Simulation summary

formula & space group & case & theory & remark & result \\
\hline
monoclinic BaNbP$_2$O$_8$ & C2/m, No. 12 & [100] axis strained uniaxially by +2.25% & r²SCAN+rVV10 & doubtful: a missing or small moment may come from starting with too little spin, or none & calculated band gap 0.00 eV \\
L12 NbRu$_3$ & Pm$\bar{3}$m, No. 221 & [001] axis strained uniaxially by +2% & SCAN & - & volume 14.5 Å³ per atom \\